{"formula": "the reaction SiI3N(C(CH3)(NCH3))(CH3)* → SiI2N(C(CH3)(NCH3))(CH3)* + I* on Co/Si-terminated CoSi2(110)", "xc": "r²SCAN+rVV10//rev-vdW-DF2", "remark": "not checked against measurements; a lower, chelated state may have been missed", "reaction energy at infinite separation of the adsorbed species [eV]": -2.33}
{"formula": "BH₃* → BH₂* + H* on Mo(321) already carrying 7.2 × 10¹⁴ Cl adatoms/cm²", "case": "1.11 nm² surface supercell", "xc": "r²SCAN+rVV10//rev-vdW-DF2", "remark": "not checked against measurements; the layer rearranges into a higher form than its reference, and a lower one may exist", "reaction energy at infinite separation of the adsorbed species [eV]": -0.60}
{"formula": "surface reaction SiHN(CH₃)₂(ads) → SiN(CH₃)₂(ads) + H(ads) on ScSi(010) with mixed Sc/Si termination (c < a < b)", "xc": "rev-vdW-DF2", "remark": "not checked against measurements", "reaction energy at infinite separation of the adsorbed species [eV]": -0.15}
{"formula": "the reaction HCOOH* → CHOH* + O* on Ir(111) precovered with 7.8 CO per nm²", "case": "1.03 nm² cell", "xc": "RPBE//rev-vdW-DF2", "remark": "not checked against measurements; the layer rearranges into a higher form than its reference, and a lower one may exist", "reaction energy at infinite separation of the adsorbed species [eV]": 0.89}
{"formula": "surface reaction Si₂H₆* → SiH₃SiH₂* + H* on silicon-terminated NbSi₂(101̄2) precovered with 7.8 CH₃/nm²", "case": "1.53 nm² surface supercell", "xc": "optB88-vdW//rev-vdW-DF2", "remark": "not checked against measurements; the surface itself rearranges; an adsorbed state may be short-lived; it may split as it lands; the layer rearranges into a higher form than its reference, and a lower one may exist; may include a further rebuilding of the surface", "reaction energy at infinite separation of the adsorbed species [eV]": -0.44}
{"formula": "hydroxylated (110) face of rutile SnO₂ with 4.7 terminal OH and 4.7 bridging OH per nm²", "case": "reaction O-H* + O-SnCl3* → (O)2SnCl2* + HCl (later ligand exchange; following O-H* + SnCl4 → O-SnCl3* + HCl; the grafted Sn is bonded to one O and one OH of the surface), surface cell area 1.29 nm²", "xc": "r²SCAN+rVV10", "remark": "not checked against measurements; sensitive to the slab's thickness", "ΔE to the non-interacting products (reaction energy) [eV]": 1.31, "ΔE(ads. products), pre-desorption reaction energy [eV]": 0.81, "product desorption energy [eV]": 0.50}
{"formula": "CH₃* → CH₂* + H* reaction on CH₃-precovered (5.2 CH₃/nm²) NiSi(111) with Ni/Si termination", "case": "1.16 nm² surface supercell", "xc": "optB88-vdW//rev-vdW-DF2", "remark": "not checked against measurements; the layer rearranges into a higher form than its reference, and a lower one may exist", "reaction energy at infinite separation of the adsorbed species [eV]": 0.42}
{"formula": "fluorinated bixbyite In₂O₃(111), with 10.1 F per nm²", "case": "etch step *InF3 + HF(g) → *InF3-F + H (on 1 O) (HF splitting its H-F bond), at a site with one In that starts bonded to O at 2.09, O at 2.17, O at 2.29, F at 2.11, F at 2.16 and F at 2.24 Å, 1.78 nm² cell", "xc": "rev-vdW-DF2//r²SCAN+rVV10", "remark": "not checked against measurements; a surface atom is also pulled from its site; the surface has many forms, and lower ones may exist", "reaction energy ΔE_r (product relative to isolated reactants) [eV]": -0.14}
{"formula": "surface reaction MoBr₄* + SiI₃* → MoBr₃* + SiBrI₃* on the mixed Mo/Si-terminated (110) surface of tetragonal MoSi₂", "xc": "optB88-vdW//rev-vdW-DF2", "remark": "this method puts whole depositions too far uphill", "reaction energy at infinite separation of the adsorbed species [eV]": 0.95}
{"formula": "decomposition of surface-bound CCHCHCHCCHCHC to surface-bound CCHCHCCCHCHC and hydrogen adatom on Pt(111)", "xc": "rev-vdW-DF2", "remark": "not checked against measurements", "reaction energy at infinite separation of the adsorbed species [eV]": 0.01}
{"formula": "reaction Cu(hfac)(vtms)* → Cu(vtms)* + hfac* on Al/Cu-terminated η2-CuAl(001) (axes b < c < a)", "case": "hfac: hexafluoroacetylacetonate, vtms: vinyltrimethylsilane, SiC5H12", "xc": "rev-vdW-DF2", "remark": "this method puts whole depositions too far uphill", "reaction energy at infinite separation of the adsorbed species [eV]": -0.39}
{"formula": "the reaction POF3* → PF3* + O* on Rh(100)", "xc": "r²SCAN+rVV10//rev-vdW-DF2", "remark": "not checked against measurements", "reaction energy at infinite separation of the adsorbed species [eV]": -0.44}
{"formula": "Ta(110) with 0.8 Br per nm² on its terrace", "case": "etch step *TaBr4 + *Br → TaBr5(g) (the Ta is an adatom, and takes Br from the terrace), 1.23 nm² cell", "xc": "r²SCAN+rVV10", "remark": "not checked against measurements", "ΔE_r for forming the separated products [eV]": 7.48}
{"formula": "reaction H2* → 2 H* on Si-terminated IrSi(011) (axes b < a < c) precovered with 7.6 Si per nm²", "case": "1.57 nm² surface supercell", "xc": "rev-vdW-DF2", "remark": "not checked against measurements", "reaction energy at infinite separation of the adsorbed species [eV]": -0.91}
{"formula": "the reaction SiH3SiH* → SiH3* + SiH* on Si/Ti-terminated Ti5Si3(0001)", "xc": "RPBE//rev-vdW-DF2", "remark": "not checked against measurements; the program warned about an electronic state", "reaction energy at infinite separation of the adsorbed species [eV]": -0.88}
{"formula": "amorphous ZnSnO3", "case": "reaction Sn-O + HF → Sn-F + H-O of one molecule with one Sn-O bond, lowest found in a search over such bonds", "xc": "r²SCAN on r²SCAN+rVV10 geometries", "remark": "the same calculation in r2SCAN+rVV10 missed its lab check on reaction energies; a learned potential made the glass; the search is unsure in glasses with a metal; the attacked bond doesn't fully break", "reaction energy ΔE referenced to the isolated molecule and the bare glass, negative if favorable [eV]": -0.83}
{"formula": "reaction SiH3SiH2* → SiH3* + SiH2* on Ni-terminated δ-Ni2Si(100) (axes b < a < c) precovered with 13.4 Si per nm²", "case": "1.05 nm² surface supercell", "xc": "rev-vdW-DF2", "remark": "not checked against measurements; the surface itself rearranges", "reaction energy at infinite separation of the adsorbed species [eV]": -0.39}
{"formula": "the reaction NH* → H* + N* on Al-terminated Ni2Al3(10-11)", "xc": "optB88-vdW//rev-vdW-DF2", "remark": "not checked against measurements", "reaction energy at infinite separation of the adsorbed species [eV]": -0.52}
{"formula": "NH₃* + Br* → NH₂* + HBr* on Al-terminated D0₂₃-ZrAl₃(110)", "xc": "r²SCAN+rVV10//rev-vdW-DF2", "remark": "not checked against measurements", "reaction energy at infinite separation of the adsorbed species [eV]": 1.13}
{"formula": "pristine amorphous InGaZnO₄", "case": "etch step Cl2(g) → Cl (on 1 O) + Cl (on 1 Zn) (Cl2 breaking its Cl-Cl bond), 1.16 nm² supercell", "xc": "r²SCAN+rVV10", "remark": "not checked against measurements; one patch of a glass that a learned potential made; the molecule's bond ends only stretched, and its full parting wasn't followed", "reaction energy ΔE_r (product relative to isolated reactants) [eV]": -1.28}
{"formula": "amorphous Si2N2O", "case": "reaction Si-N + H2S → Si-SH + H-N of one molecule with one Si-N bond, at one 1.73 Å bond picked as typical, with the attacked Si bonded to 1 O and 3 N, and the leaving N to 3 Si at angles of 108° and 111° to the bond", "xc": "r²SCAN+rVV10", "remark": "this method missed its lab check on reaction energies; a learned potential made the glass; the attacked bond doesn't fully break", "reaction energy ΔE referenced to the isolated molecule and the bare glass, negative if favorable [eV]": 3.46}
{"formula": "reaction Ru(C2H5)Cp(CO)2* → Ru(C2H5)Cp(CO)* + CO* on Ru(10-11)", "xc": "r²SCAN+rVV10//rev-vdW-DF2", "remark": "this method puts whole depositions too far uphill; a bond is so stretched that an adsorbate may be little more than its pieces", "reaction energy at infinite separation of the adsorbed species [eV]": -1.30}
{"formula": "hydroxylated m-HfO₂(001) surface with 7.6 nm⁻² of bridging OH", "case": "reaction O-H* + (O)2GaMe* → (O)3Ga* + CH4 (later ligand exchange; following O-H* + GaMe3 → O-GaMe2* + CH4 and then O-H* + O-GaMe2* → (O)2GaMe* + CH4; the grafted Ga is bonded to three O of the surface), 1.06 nm² surface cell", "xc": "HSE06-D3(BJ)//r²SCAN+rVV10", "remark": "not checked against measurements", "ΔE_rxn to the separated products at the best site found [eV]": 1.29}
{"formula": "hydroxylated monoclinic ZrO2(-111), with 4.5 bridging OH per nm²", "case": "reaction O-H* + Ta(NMe2)5 → O-Ta(NMe2)4* + HNMe2 (first ligand exchange), 1.33 nm² cell", "xc": "r²SCAN+rVV10", "remark": "not checked against measurements", "energy of the separated products relative to the separated reactants [eV]": -1.51, "reaction energy ΔE at the best site sampled, with reactants and products at infinite separation [eV]": -2.18, "ΔE_rxn from separated reactants to products still adsorbed on the surface [eV]": -2.41, "gaseous product desorption energy [eV]": 0.90}